Computed values

formula & theory & remark & adsorption energy referenced to the free atom, for the incorporated or reconstructed state [eV] \\
\hline
isolated Ti adatom at the A-type step (square microfacet) of Ag(111) & r²SCAN+rVV10 & this method missed its lab check on metal adatoms; one such structure, met by chance & -3.645 \\
isolated Mn adatom at the A-type step (square microfacet) of Mg(0001) & r²SCAN+rVV10 & this method missed its lab check on metal adatoms; one such structure, met by chance & -2.492 \\
isolated Pd atom on 2×1-reconstructed Si(100) with each dimer atom capped by one Cl & r²SCAN+rVV10 & this method missed its lab check on metal adatoms; one such structure, met by chance & -4.090 \\
isolated Ir adatom at the A-type step (square microfacet) of Al(111) & r²SCAN+rVV10 & this method missed its lab check on metal adatoms; one such structure, met by chance & -9.244 \\
a single Nb adatom at a B step (with a triangular microfacet) of Pd(111) & DFT-PBEsol & the same calculation in r2SCAN+rVV10 missed its lab check on metal adatoms; the program warned about an electronic state; one such structure, met by chance & -9.291 \\
individual ruthenium adatom on a two-monolayer pseudomorphic copper film on Pt(111) & DFT-PBEsol & the same calculation in r2SCAN+rVV10 missed its lab check on metal adatoms; functionals disagree on its spin; the added element's arrangement is assumed; one such structure, met by chance & -5.480 \\
single Zr atom adsorbed on clean GaN(10$\bar{1}$0) & r²SCAN+rVV10 & this method missed its lab check on metal adatoms; one such structure, met by chance & -7.209 \\
one Ta adatom at the triangular-microfaceted B step of the Hf(0001) surface & DFT-PBEsol & the same calculation in r2SCAN+rVV10 missed its lab check on metal adatoms; one such structure, met by chance & -8.122 \\
lone Co adatom on the W-alloyed Cu(100) surface, with W in 25% of top-layer sites & DFT-PBEsol & the same calculation in r2SCAN+rVV10 missed its lab check on metal adatoms; a lower site may have been missed; the added element's arrangement is assumed; one such structure, met by chance & -6.124 \\